Computed values

crystal; symmetry; method; Bi-site bond distance averaged over the first neighbor shell [Å]
AuAg2Bi4; C2/m; DFT (PBEsol); 3.100
C2H4Bi4; Cc; rVV10; 2.577